{"formula": "FeNiAs4", "sg": "R-3m", "case": "(11-20) facet, 4.1 Å thick film", "xc": "RPBE", "remark": "doubtful", "mean density of states in a window of roughly ±0.2 eV centred on E_F [states/eV per atom]": 0.793}
{"formula": "CrB-type NiB", "case": "(001) facet, 8.9 Å thick film", "xc": "DFT (PBEsol)", "mean density of states in a window of roughly ±0.2 eV centred on E_F [states/eV per atom]": 0.317}
{"formula": "NbSSe", "sg": "P63mc", "xc": "DFT (LDA)", "mean density of states in a window of roughly ±0.2 eV centred on E_F [states/eV per atom]": 0.866}
{"formula": "W2FeB2", "sg": "Immm", "case": "(100) facet, 11.1 Å thick film", "xc": "DFT (PBE)", "remark": "doubtful", "mean density of states in a window of roughly ±0.2 eV centred on E_F [states/eV per atom]": 0.745}